DFT results

| Formula | Space group | Method | Result |
|---|---|---|---|
| triclinic C16H12BrNO | P-1 | r2SCAN+rVV10 | gap slope with pressure -118 meV/GPa; theoretical gap slope with log volume 1.36 eV; theoretical least direct gap slope with log volume 1.36 eV; hydrostatic bulk modulus 11.6 GPa |
| rhombohedral MgNi2IrO6 | R3 | r2SCAN+U | gap slope with pressure -11.6 meV/GPa; theoretical gap slope with log volume 1.97 eV; theoretical least direct gap slope with log volume 2.32 eV; log moment slope with log volume 0.67; hydrostatic bulk modulus 170 GPa |
| orthorhombic RbCu2VS4 | Ama2 | r2SCAN meta-GGA | gap slope with pressure -2.2 meV/GPa; theoretical gap slope with log volume 0.05 eV; theoretical least direct gap slope with log volume -0.21 eV; hydrostatic bulk modulus 23.5 GPa |
| cubic Ba2BiSbO6 | - | r2SCAN meta-GGA | gap slope with pressure 13.3 meV/GPa; theoretical gap slope with log volume -1.79 eV; theoretical least direct gap slope with log volume -3.32 eV; hydrostatic bulk modulus 134 GPa |